{"formula": "low-density amorphous SiO2", "case": "one CO2 molecule, at rest in the lowest-energy site of one cell, centered 2.93 Å from the nearest atom of the pristine glass, shortest contact C–O 2.94 Å", "xc": "r2SCAN+rVV10", "remark": "the glass is a bond-switching model", "harmonic wavenumber of the guest with the glass held still (7th highest mode) [cm-1]": 60, "harmonic wavenumber of the guest with the glass held still (8th highest mode) [cm-1]": 50, "harmonic wavenumber of the guest with the glass held still (9th highest mode) [cm-1]": 40}
{"formula": "low-k organosilicate glass (SiCOH) with a 2:3 CH3:Si ratio (Si27C18O45H54 supercell)", "case": "one NO molecule, at rest in the lowest-energy site of one cell, centered 2.6 Å from the nearest atom of the pristine glass, shortest contact O–H 2.54 Å", "xc": "r2SCAN+rVV10", "remark": "the glass is a bond-switching model; the search can miss sites where the gas takes an electron or reacts", "harmonic wavenumber of the guest with the glass held still (highest mode) [cm-1]": 1980, "harmonic wavenumber of the guest with the glass held still (2nd highest mode) [cm-1]": 130, "harmonic wavenumber of the guest with the glass held still (3rd highest mode) [cm-1]": 110, "harmonic wavenumber of the guest with the glass held still (4th highest mode) [cm-1]": 90, "harmonic wavenumber of the guest with the glass held still (5th highest mode) [cm-1]": 70, "harmonic wavenumber of the guest with the glass held still (6th highest mode) [cm-1]": 60}
{"formula": "amorphous SiN:H network in which H makes up 20% of the atoms (Si44N62H26 cell)", "case": "one triplet O2 molecule, transition-state geometry, bottleneck of one supercell, Si9N9 ring, centered 1.79 Å from the nearest atom of the pristine host, shortest guest–host distance 1.99 Å for O···H", "xc": "r2SCAN+rVV10", "remark": "the glass is a bond-switching model; the search can miss sites where the gas takes an electron or reacts; for the intact gas, which may also react with the glass", "harmonic wavenumber of the guest with the glass held still (highest mode) [cm-1]": 1470, "harmonic wavenumber of the guest with the glass held still (2nd highest mode) [cm-1]": 280, "harmonic wavenumber of the guest with the glass held still (3rd highest mode) [cm-1]": 230, "harmonic wavenumber of the guest with the glass held still (4th highest mode) [cm-1]": 190, "harmonic wavenumber of the guest with the glass held still (5th highest mode) [cm-1]": 140}
{"formula": "SiOCN (amorphous, 11 at% H, model formula Si40O40N18C10H14)", "case": "one Xe atom, at one cell's bottleneck, in a ring of 8 Si, 1 C, 2 N and 5 O atoms, centred 2.14 Å from the nearest atom of the undisturbed glass, closest contact Xe to H 2.49 Å, at the transition state", "xc": "r2SCAN+rVV10", "remark": "the glass is a bond-switching model", "harmonic wavenumber of the guest with the glass held still (highest mode) [cm-1]": 140, "harmonic wavenumber of the guest with the glass held still (2nd highest mode) [cm-1]": 110}
{"formula": "Si32C16O48H32 supercell representing OSG (SiCOH) with one CH2 bridge per three oxygen bridges", "case": "one NO molecule, TS geometry at one supercell's bottleneck, centred 1.82 Å from the nearest atom of the empty host, with a closest O–H contact of 2.21 Å", "xc": "r2SCAN+rVV10", "remark": "the glass is a bond-switching model; the search can miss sites where the gas takes an electron or reacts", "harmonic wavenumber of the guest with the glass held still (highest mode) [cm-1]": 1970, "harmonic wavenumber of the guest with the glass held still (2nd highest mode) [cm-1]": 200, "harmonic wavenumber of the guest with the glass held still (3rd highest mode) [cm-1]": 150, "harmonic wavenumber of the guest with the glass held still (4th highest mode) [cm-1]": 100, "harmonic wavenumber of the guest with the glass held still (5th highest mode) [cm-1]": 90}
{"formula": "amorphous fluorinated silicon oxide (SiOF) with 7 at.% fluorine (simulation cell Si36F8O68)", "case": "one HCl molecule, TS geometry at one supercell's bottleneck, centred 2.53 Å from the nearest atom of the empty host, with a closest H–F contact of 1.75 Å", "xc": "r2SCAN+rVV10", "remark": "the glass is a bond-switching model", "harmonic wavenumber of the guest with the glass held still (highest mode) [cm-1]": 2850, "harmonic wavenumber of the guest with the glass held still (2nd highest mode) [cm-1]": 410, "harmonic wavenumber of the guest with the glass held still (3rd highest mode) [cm-1]": 290, "harmonic wavenumber of the guest with the glass held still (4th highest mode) [cm-1]": 200, "harmonic wavenumber of the guest with the glass held still (5th highest mode) [cm-1]": 150}
{"formula": "amorphous carbon-doped silicon oxide (SiCOH) with a methyl/Si molar ratio of unity (represented by Si22C22O33H66)", "case": "one Xe atom, at rest in the lowest-energy site of one cell, centered 2.01 Å from the nearest atom of the pristine glass, shortest contact Xe–H 2.94 Å", "xc": "r2SCAN+rVV10", "remark": "the glass is a bond-switching model", "harmonic wavenumber of the guest with the glass held still (highest mode) [cm-1]": 60, "harmonic wavenumber of the guest with the glass held still (2nd highest mode) [cm-1]": 50, "harmonic wavenumber of the guest with the glass held still (3rd highest mode) [cm-1]": 30}
{"formula": "P-doped silica glass (PSG, atomic P/Si = 1/8, Si32P4O74 supercell)", "case": "one Ne atom, transition state at the bottleneck of one cell, in a ring of 5 Si, 1 P and 6 O atoms, centered 2.13 Å from the nearest atom of the unperturbed glass, shortest contact Ne–O 2.40 Å", "xc": "r2SCAN+rVV10", "remark": "the glass is a bond-switching model", "harmonic wavenumber of the guest with the glass held still (highest mode) [cm-1]": 290, "harmonic wavenumber of the guest with the glass held still (2nd highest mode) [cm-1]": 220}
{"formula": "non-crystalline SiO2 with 1 mol of OH per 6 mol of Si (simulation cell Si36O75H6)", "case": "one He atom, single-cell bottleneck in a ring containing 9 silicon and 9 oxygen atoms, center-to-nearest-atom distance 2.05 Å in the pristine glass, closest approach 2.33 Å between He and O, evaluated at the transition state", "xc": "r2SCAN+rVV10", "remark": "the glass is a bond-switching model", "harmonic wavenumber of the guest with the glass held still (highest mode) [cm-1]": 470, "harmonic wavenumber of the guest with the glass held still (2nd highest mode) [cm-1]": 230}